First-principles data

CaCdVO3Te (space group P21); r²SCAN+rVV10 (remark: the magnetic order is undecided); magnetization M 0.1 μB per atom
Ba2Sr3(BO3)3Cl (space group Pnma); r2SCAN; magnetization M 0.0 μB per atom
CMgN2 (space group P63/mmc, No. 194); r²SCAN+rVV10; magnetization M 0.0 μB per atom
ZnFeO2 (space group Fdd2); r²SCAN+U; magnetization M 0.0 μB per atom
AuCoCu2GeRe (space group P21/m, No. 11); r2SCAN (remark: the magnetic order is undecided); magnetization M 0.3 μB per atom
Mg14ZnFeO16 (space group Pmmm); r²SCAN+U; magnetization M 0.0 μB per atom
Bi3O32V16 (space group P1, No. 1); r²SCAN+U (remark: the magnetic order is undecided); magnetization M 0.5 μB per atom
InLa3O6 (space group Ia-3, No. 206); r2SCAN; magnetization M 0.0 μB per atom
AlO5Sr2Y (space group P4/mmm, No. 123); r2SCAN; magnetization M 0.0 μB per atom
InSb4ScSr3 (space group Cm, No. 8); r2SCAN; magnetization M 0.0 μB per atom
LiMn2 (space group I4/mmm, No. 139); r2SCAN; magnetization M 0.0 μB per atom
CoNi3Pt2 (space group P4/mmm, No. 123); r2SCAN; magnetization M 0.9 μB per atom